thenardite-type Ag2SO4 by r²SCAN (remark: doubtful) => direction-averaged hole mass mh (harmonic mean) 1.320 m0
orthorhombic Al3PAs2 in No. 44, -1.5% strain along the [010] axis, no transverse cell relaxation by PBEsol => static dielectric constant 11.1